Calculated properties

With DFT (r2SCAN), we obtain for MoGeC₂ [No. 156] (on the lattice of MoSiC2) a calculated energy band gap of 0.00 eV.
With hybrid DFT (HSE06), we obtain for Ca₂MgAsSb [No. 36] (at 2 GPa) a calculated energy band gap of 1.60 eV.